{"formula": "LaCu2 on InP(110)", "xc": "r2SCAN with HSE06 band edges", "remark": "this method failed its lab check", "barrier height ΦBn [eV]": 0.21, "barrier height ΦBp [eV]": 1.12}